Simulation summary

cubic SZn, S vacancy, charge +2 / DFT-r2SCAN / average net Bader charge of 4 zinc atoms at a distance of 2.9 Å from the defect centre: 0.91 e / average net Bader charge of 12 sulfur atoms at a distance of 3.8 Å from the defect centre: -0.93 e
Hf0.5Zr0.5O2 in the monoclinic P21/c structure with 3.12% O-site vacancies, uncompensated, clamped to the polar phase's (111) plane at +2% biaxial strain, in its own lowest orientation, one quasi-random Hf16Zr16O62 cell / HSE06 on r2SCAN+rVV10 geometries (remark: not checked against measurements) / relative energy (polar Pca2_1 film = 0): -6.7 meV per formula unit
reaction Rh(EtCp)(chd)* → Rh(cyclo[CH2CHCHCHCHCH])(EtCp)* + H* on Rh(211) precovered with 7.9 NH per nm², 1.78 nm² cell, chd: 1,3-cyclohexadiene / RPBE//rev-vdW-DF2 (remark: the reactant is unbound in this method, so this means little) / forward barrier E_a,fwd, referenced to the adsorbed reactant: 1.42 eV
Langmuir–Hinshelwood step Al(N(CH3)2)3* + NiCl2* → Al(N(CH3)2)3Cl* + NiCl* on the Al-terminated Ni2Al3(10-11) slab / harmonic transition-state theory on optB88-vdW//rev-vdW-DF2 (remark: the same calculation in rev-vdW-DF2 missed its lab check on barriers) / common logarithm of the rate constant of the forward reaction in s⁻¹ per site, at 200 °C and unit coverages: -1.2 / common logarithm of the rate constant of the forward reaction in s⁻¹ per site, at 300 °C and unit coverages: 1.0 / common logarithm of the rate constant of the forward reaction in s⁻¹ per site, at 400 °C and unit coverages: 2.6 / log10(k_rev/s⁻¹) at 300 °C, per site at unit coverages: 5.0
antipolar o-HfO2 (Pbca) with 6.25% Ca cation substitution compensated by 3.12% vacancies on the O sublattice, clamped to the polar phase's (001) plane at -2% biaxial strain, in its own lowest orientation, one quasi-random Hf30Ca2O62 cell / DFT-PBEsol (remark: not checked against measurements) / shortest cell edge in the pseudocubic setting: 4.921 Å / b_pc (a_pc ≤ b_pc ≤ c_pc): 5.133 Å / longest edge of the pseudocubic cell: 5.248 Å
monoclinic HfO2 in P2_1/c, #14, Al–W complex (Al_Hf–W_Hf), charge 0, spin 1/2, about C1 symmetry, nucleus: O with 1 W at 1.93 Å and 2 Hf at 2.16 Å, 1.93 Å from the atom with the most spin / r2SCAN on HSE06 geometries / N↑ − N↓ in the atom's Voronoi cell: 0.034 electrons
reaction Al(CH3CH(CH2)CH3)2(EtCp)* → Al(CH3CH(CH2)CH3)2* + (EtCp)* on Al/Ru-terminated RuAl(110) / r2SCAN+rVV10//rev-vdW-DF2 (remark: the same calculation in rev-vdW-DF2 missed its lab check; the slab's lower magnetic state isn't used) / transition-state level on the energy profile, with the gas-phase reactant as zero: -3.62 eV
MoP in P-6m2, #187, substrate-free layer, 3.02 nm thick, parallel to the (0001) plane, 19 atomic layers, both faces Mo-terminated, with 5.5 N atoms/nm² adsorbed in an ordered layer on the top face / DFT-r2SCAN / density of states at the Fermi energy per conductor atom: 0.461 states/(eV atom)
reaction Ru(Me-amd)2(CO)2* + O* → Ru(Me-amd)(CO)2* + CH3NC(CH3)(O)NCH3* on Ru(0001), Me-amd: N,N'-dimethylacetamidinate / optB88-vdW//rev-vdW-DF2 (remark: this method puts whole depositions too far uphill; a ligand is bound by another atom than usual) / reaction energy relative to isolated adsorbed species, without coadsorbate interactions: 0.70 eV
protonolysis reaction Mo(OH)3Cl(g) + H2O(g) → Mo(OH)4(g) + HCl(g) / PW6B95-D3(BJ)//ωB97X-D3(BJ) (remark: the same calculation in ωB97M-V missed its lab check on transition metals' reaction enthalpies) / enthalpy change of the reaction at 298 K: 73.7 kJ mol⁻¹
amorphous InGaZnO_x (In/Ga/Zn molar ratio 2/3/1), In atom (bonded to 5 O at 2.07 to 2.17 Å), defect-free, quenched sample 6 / r2SCAN with semicore states (remark: such values missed their lab check, which had only other elements; a learned potential made the glass) / ¹¹⁵In quadrupolar coupling constant C_Q: 299 MHz
Be-doped AlSb (F-43m, 2.7×10²⁰ cm⁻³, 1.56% of Al sites substituted), periodic array of neutral dopants, at the undoped r2SCAN+rVV10 lattice, no spin-orbit coupling / LAK on r2SCAN geometries (remark: not checked against measurements) / impurity potential seen by holes 0.16 eV from E_V at a crystal momentum transfer of 0.44 Å⁻¹ (rms matrix element × V_cell): 37 eV Å³
Si vacancy with added H near the interface of SiO2 on Si(001) (model 3), 3.4 Å into the Si from interface 1 / DFT-HSE06 (remark: one site in one model; a nearby site is lower; a lower state of another sort isn't counted; includes a wider rearrangement of the stack; its rebonding leaves an atom further out short of a bond; not checked against measurements) / E_b(H) at constant q = 0 (vs. free H atom, E_b > 0 means bound): 2.87 eV / H binding energy with respect to the isolated atom, Fermi energy at the centre of the Si band gap (positive if binding is favourable): 2.87 eV
amorphous InGaZnO4 with a surface OH density of 6.9 nm⁻², surface O atom (bonded to Ga, and to Ti of the adsorbate; 0.5 Å below the adsorbate-free surface's top heavy atom) beside the adsorbed product of the step O-Ti(OiPr)3* + H2O → O-Ti(OH)(OiPr)2* + iPrOH (earlier: Ti(OiPr)4 binds at O-H and loses OiPr as iPrOH), coverage 0.86 per nm² / r2SCAN+rVV10 (remark: one small patch, and a learned potential made the glass; the surface is metastable, as it has a lower form; the product may have lower forms) / d(O–Ga): 1.85 Å / oxygen–titanium bond distance to the adsorbate: 1.78 Å
shorted MIM capacitor with a wurtzite Al0.86B0.14N(0001) dielectric and Rh(111) electrodes, 8 cation planes thick, ordered alloy with zigzag chains of the rarer cation, fcc Rh strained to fit the film, abrupt single-domain model, at the interface that the polarization points away from / r2SCAN+rVV10 (remark: not checked against measurements) / areal number density of film N to electrode Rh contacts: 12.6 per nm² / d_min(N_film–Rh_electrode): 2.10 Å / average N(film)–Rh(electrode) contact distance: 2.17 Å / areal number density of film Al to electrode Rh contacts: 17.9 per nm² / d_min(Al_film–Rh_electrode): 2.68 Å / average Al(film)–Rh(electrode) contact distance: 2.88 Å
the reaction Al(iPr-amd)(CH3)* → Al(iPr-amd)* + CH3* on Al/Cu-terminated η2-CuAl(001) (axes b < c < a), iPr-amd: N,N'-diisopropylacetamidinate / harmonic transition-state theory on r2SCAN+rVV10//rev-vdW-DF2 (remark: the same calculation in rev-vdW-DF2 missed its lab check on barriers; the barrier may be far too high, as the path may not begin at the reactant's lowest pose) / log10(k_f/s⁻¹) at 200 °C: 2.7 / log10(k_f/s⁻¹) at 300 °C: 5.1 / log10(k_f/s⁻¹) at 400 °C: 6.7 / log10(k_rev/s⁻¹) at 300 °C, per site at unit coverages: 9.7
NiAl(110) surface carrying 26.0 adsorbed oxygen atoms per nm², with no adsorbates beforehand, 0.92 nm² cell / RPBE//r2SCAN+rVV10 (remark: a rebuilt layer, which a real surface needn't reach; its electronic state is in doubt; r2SCAN+rVV10 missed its lab check on level shifts) / work function Φ: 5.73 eV / work function change upon surface modification: 1.11 eV
am-In2O3, In atom (bonded to 5 O at 2.06 to 2.26 Å), defect-free, quenched sample 6 / LAK on r2SCAN geometries (remark: such values missed their lab check, which had only other elements; a learned potential made the glass) / ¹¹⁵In quadrupolar coupling constant C_Q: 90 MHz
AlN, S–Zn complex (S_N–Zn_Al), charge +1, spin 1/2, about Cs symmetry, nucleus: Al with 4 N at 1.89 Å, 2.87 Å from the atom with the most spin / DFT-HSE06 / ²⁷Al C_Q: 1.03 MHz / quadrupole asymmetry parameter: 0.22 / N↑ − N↓ in the atom's Voronoi cell: -0.003 electrons / s-projected spin magnetization within the atom's PAW sphere: 0.001 electrons / integrated p spin density inside the atomic PAW sphere: -0.001 electrons / d contribution to the site's PAW-sphere spin magnetisation: -0.001 electrons
crystalline MgF2 in P42/mnm, etch reaction MgF2(s) + 2 HI(g) → MgI2(g) + 2 HF(g) / HSE06-D3(BJ)//r2SCAN+rVV10 (remark: only r2SCAN+rVV10 has a lab check's verdict) / ΔE_overall per atom removed: 3.47 eV
3C-SiC in F-43m, V on C's site, charge +1, 2 unpaired electrons, V relaxed off the site, like an interstitial beside a vacancy / DFT-PBEsol (remark: sensitive to a small gap between the defect's levels) / radial force constant for the shortest V–C contact (counting C atoms neighbouring V or its unrelaxed site): 8.1 eV/Å² / longitudinal force constant between V and each of the 2nd to 3rd nearest C atoms neighboring it or its starting site: 7.2 eV/Å² / longitudinal force constant between V and each of the 3 nearest Si atoms neighboring it or its starting site: 12.7 eV/Å² / k_stretch(V–Si) for the 4th–5th closest Si to V among those adjacent to it or to its initial site: 5.5 eV/Å² / V–Si bond-stretching force constant (6th closest Si atom among the neighbours of V and of its original site): -2.3 eV/Å²
HfO4Zr in Pc, #7, C–C complex (C_O–C_O), polar orthorhombic phase, Hf and Zr in alternate (001) planes, charge +1, spin 1/2, on the O site with 2 Hf and 2 Zr at a mean 2.19 Å and the O site with 2 Hf and 2 Zr at a mean 2.19 Å, about C1 symmetry, nucleus: C with 1 C at 1.30 Å, 2 Zr at 2.27 to 2.32 Å and 2 Hf at 2.52 to 2.89 Å, part of the defect, 1.3 Å from the atom with the most spin / DFT-HSE06 (remark: this charge is never the stable one) / ¹³C hyperfine tensor eigenvalue with the smallest absolute value: -29.9 MHz / ¹³C hyperfine principal value A_2 (intermediate in magnitude): 32.4 MHz / principal ¹³C hyperfine coupling constant of largest magnitude: -32.8 MHz / core spin-polarisation contribution to the ¹³C Fermi contact term: -21.6 MHz
amorphous indium-gallium oxide (1:1 In:Ga), O atom (bonded to 2 In and 1 Ga at 1.80 to 2.18 Å), defect-free, quenched sample 5 / LAK on r2SCAN geometries (remark: such values missed their lab check; a learned potential made the glass) / C_Q(¹⁷O): 4.22 MHz
hexagonal La2O3 in P-3m1, Cu on La's site, charge +2, spin 1, about C1 symmetry, nucleus: Cu with 4 O at 1.84 to 1.88 Å and 2 La at 3.21 to 3.22 Å, part of the defect, 3.66 Å from the atom with the most spin / DD-PBE0 on HSE06 geometries (remark: a lower, rearranged state exists) / N↑ − N↓ in the atom's Voronoi cell: -0.002 electrons